compound  symmetry  case  functional  remark  result
Sb$_{4}$Te$_{3}$Se$_{3}$  Cm, monoclinic  -  HSE06 with spin-orbit coupling where it matters, at 300 K  -  density of states effective mass of holes calculated with the HSE06 hybrid functional 0.29 mₑ
InGa3N4  Cm  -  DFT-HSE06  -  density of states effective mass of holes calculated with the HSE06 hybrid functional 1.32 mₑ; hole Fermi surface complexity factor (HSE06) 1.4; hole mass m$_{h}$ along the lowest-mass direction with the HSE06 hybrid functional 0.53 mₑ; largest eigenvalue of the HSE06 hole effective mass tensor 2.47 mₑ; HSE06 minimum direct VB1–VB2 splitting near the VBM 0.04 eV; assured valence-band Fermi surface complexity factor N$_{v}$*K* from HSE06 1.4
Ag$_{2}$CdGeTe$_{3}$Se  Cm, monoclinic  -  HSE06 with spin-orbit coupling where it matters, at 300 K  -  density of states effective mass of holes calculated with the HSE06 hybrid functional 0.35 mₑ; conduction-band DOS effective mass from HSE06 0.09 mₑ
chalcopyrite silver indium sulfide  -  -  HSE06 with spin-orbit coupling where it matters, at 300 K  -  density of states effective mass of holes calculated with the HSE06 hybrid functional 0.86 mₑ
CaY$_{2}$O$_{4}$ (calcium yttrium oxide)  Cmce, orthorhombic  -  HSE06 with spin-orbit coupling where it matters, at 300 K  -  density of states effective mass of holes calculated with the HSE06 hybrid functional 3.35 mₑ
CaZn$_{2}$As$_{2}$ (calcium zinc arsenide)  P-3m1, trigonal  -  HSE06 with spin-orbit coupling where it matters, at 300 K  -  density of states effective mass of holes calculated with the HSE06 hybrid functional 0.33 mₑ
AgAl$_{3}$As$_{2}$Te$_{2}$  P-4m2, tetragonal  -  HSE06 with spin-orbit coupling where it matters, at 300 K  -  density of states effective mass of holes calculated with the HSE06 hybrid functional 1.07 mₑ
SrCaYRuO$_{6}$  Pc, monoclinic  -  HSE06 with spin-orbit coupling where it matters, at 300 K  without spin-orbit coupling  density of states effective mass of holes calculated with the HSE06 hybrid functional 3.94 mₑ
Bi$_{3}$SbO$_{7}$  P-1, triclinic  -  HSE06 with spin-orbit coupling where it matters, at 300 K  -  density of states effective mass of holes calculated with the HSE06 hybrid functional 5.40 mₑ; conduction-band DOS effective mass from HSE06 1.58 mₑ
half-Heusler titanium nickel tin  -  carriers: holes  HSE06 with spin-orbit coupling where it matters, at 300 K  -  density of states effective mass of holes calculated with the HSE06 hybrid functional 3.86 mₑ
GaS$_{2}$ (gallium sulfide)  P-1, triclinic  -  HSE06 with spin-orbit coupling where it matters, at 300 K  -  density of states effective mass of holes calculated with the HSE06 hybrid functional 5.09 mₑ
AgOF  P21/c  carriers: holes  HSE06 with spin-orbit coupling where it matters, at 300 K  -  density of states effective mass of holes calculated with the HSE06 hybrid functional 1.64 mₑ
CaBe$_{2}$P$_{2}$ (calcium beryllium phosphide)  P-3m1, trigonal  -  HSE06 with spin-orbit coupling where it matters, at 300 K  -  density of states effective mass of holes calculated with the HSE06 hybrid functional 0.44 mₑ
AgIn$_{3}$As$_{2}$S$_{2}$  P-4m2, tetragonal  -  HSE06 with spin-orbit coupling where it matters, at 300 K  -  density of states effective mass of holes calculated with the HSE06 hybrid functional 0.51 mₑ
CdSnI$_{4}$ (cadmium tin iodide)  R-3m, rhombohedral  -  DFT-HSE06  -  density of states effective mass of holes calculated with the HSE06 hybrid functional 2.56 mₑ; hole Fermi surface complexity factor (HSE06) 3.4; hole mass m$_{h}$ along the lowest-mass direction with the HSE06 hybrid functional 0.64 mₑ; largest eigenvalue of the HSE06 hole effective mass tensor 1.87 mₑ; HSE06 minimum direct VB1–VB2 splitting near the VBM 0.01 eV; assured valence-band Fermi surface complexity factor N$_{v}$*K* from HSE06 3.4
BiInSe$_{3}$ (bismuth indium selenide)  R3m, rhombohedral  -  HSE06 with spin-orbit coupling where it matters, at 300 K  -  density of states effective mass of holes calculated with the HSE06 hybrid functional 0.66 mₑ